When the 121Sb Mössbauer spectrum of C6H15SSb (space group P31c) is calculated with r2SCAN+rVV10, the isomer shift against InSb (Sb) is 2.71 mm/s, the quadrupole coupling (Sb) is -3.17 mm/s, the field gradient Vzz (Sb) is 7.23 ×10²¹ V/m² and the field gradient's asymmetry (Sb) is 0.00.
When alumohydrocalcite (CaAl2(CO3)2(OH)4·4H2O) is calculated with r2SCAN+rVV10 shifted to the HSE06 gap, the refractive index at long wavelengths is 1.56, the electronic permittivity is 2.44, the refractive index at 589 nm is 1.57, the birefringence at long wavelengths is 0.092, the birefringence at 589 nm is 0.097 and the Abbe number is 80.